Computed values

Mg$_{2}$PtAl in P6$_{3}$/mmc was studied in r²SCAN, where its volume equals 18 Å³/atom.
Within r²SCAN, K$_{3}$Pd$_{4}$Ag$_{11}$ in P6/mmm is found to have a density of 7.64 g/cm³, a cohesive energy of 2.83 eV/atom and a states at Fermi level of 0.234 per eV per atom.
Ca2Pt2Al in Immm was studied in r²SCAN, where its calculated band gap equals 0.0 eV.
Within r²SCAN, Lu$_{2}$PS in P4/mmm is found to have a phonon-limited resistivity at 300 K along the best direction in r2SCAN of 13.93 μΩ cm, a ratio of the highest to the lowest resistivity by direction in r2SCAN of 1.13, a phonon-limited resistivity at 77 K by Ziman's formula in r2SCAN of 2.48 μΩ cm, a rise of the phonon-limited resistivity with temperature at 300 K in r2SCAN of 0.366 % per K, a Drude lifetime of the electrons at 300 K in r2SCAN of 11.0 fs and a plasma energy in r2SCAN of 5.42 eV.
Nb$_{2}$Pd$_{3}$S$_{8}$ in Pbam was studied in r²SCAN, where its calculated Kane energy of the transition across the least direct gap equals 0.48 eV.
SnSe in Pnma was studied in HSE06+D3, where its calculated least direct gap equals 0.87 eV, its density equals 6.54 g/cm³ and its energy above competing phases equals -119 meV/atom. Experimentally, it has a smallest direct gap of 1.2 eV (orthorhombic, 300 K) and a density of 6.18 g/cm³ (orthorhombic).
NaLa$_{2}$TaO$_{6}$ in P2$_{1}$/c was studied in GGA-PBEsol, where its volume equals 14 Å³/atom.
Hg$_{2}$RhSeF$_{5}$ in Cm was studied in HSE, where its calculated band gap equals 2.3 eV.
Ba$_{2}$PdTl in Amm2 was studied in r²SCAN, where its density equals 6.62 g/cm³, its energy above competing phases equals 78 meV/atom, its cohesive energy equals 3.05 eV/atom and its states at Fermi level equals 0.86 per eV per atom.
CaCuHg$_{2}$In$_{2}$ in Pmma was studied in r²SCAN, where its volume equals 23 Å³/atom.
Ba$_{2}$SrBr$_{4}$Cl$_{2}$ in Pm was studied in r²SCAN, where its formation energy equals -2.6 eV/atom.
Rh2MoO6 in P42/mnm was studied in r²SCAN, where its formation energy equals -1.4 eV/atom.
Within r²SCAN, ScGeB in I4$_{1}$md is found to have a volume of 14 Å³/atom.
Within r²SCAN, HoZnSiH in P4/nmm (remark: 4f moments left out) is found to have a net magnetic moment of 0.0 μB/atom.
Within the study of doping limits (r2SCAN, against HSE06's band edges), LiH in P63/mmc is found to have a p-type doping limit above the valence-band top of 2.10 eV and a n-type doping limit below the conduction-band bottom of 0.75 eV.
SrLuCuTe$_{3}$ in Cmcm was studied in r2SCAN+rVV10, where its formation energy equals -1.4 eV/atom.
Within r²SCAN, BaAu$_{2}$As$_{2}$ in I4/mmm is found to have a density of 9.64 g/cm³, an energy above competing phases of 108 meV/atom, a cohesive energy of 3.49 eV/atom and a states at Fermi level of 0.21 per eV per atom.
Within a calculation of effective masses (r2SCAN on HSE06's structure, without spin-orbit coupling), GaSbO$_{4}$ in P2$_{1}$/c is found to have a mean hole mass of 1.58 mₑ, a density-of-states mass of the electrons of 0.27 mₑ, an electron mass in the lightest direction of 0.24 mₑ, an electron mass in the heaviest direction of 0.30 mₑ, an electrons' distance to the next band at their edge of 4.16 eV and a density-of-states mass of the holes of 1.53 mₑ.
pilsenite (Bi$_{4}$Te$_{3}$) was studied in r2SCAN+rVV10, where its plasmonic quality −ε1/ε2 at 633 nm equals 0.00, its reflectance at 633 nm equals 69 % and its contrast of the reflectance between polarisations at 633 nm equals 2 points.
Mo$_{3}$Si$_{2}$ in P4/mbm was studied in r²SCAN, where its share of sunlight that a flat surface absorbs equals 38 %, its plasmonic quality −ε1/ε2 at 633 nm equals 0.28, its reflectance at 633 nm equals 61 %, its contrast of the reflectance between polarisations at 633 nm equals 3 points and its ratio of the second-greatest to the greatest of the three principal plasma energies equals 1.
KAs$_{4}$O$_{6}$(N$_{3}$) in P6/mmm was studied in r2SCAN+rVV10, where its static dielectric constant equals 10.
Within r²SCAN, Mg6AuSb2 in P63/mcm is found to have a net magnetic moment of 0.0 μB/atom.
Sc$_{2}$GeI$_{2}$ in R$\bar{3}$m was studied in r2SCAN+rVV10, where its volume equals 28 Å³/atom.
Rb$_{2}$(N$_{3}$)Br in Pmc2$_{1}$ was studied in r²SCAN, where its volume equals 24 Å³/atom.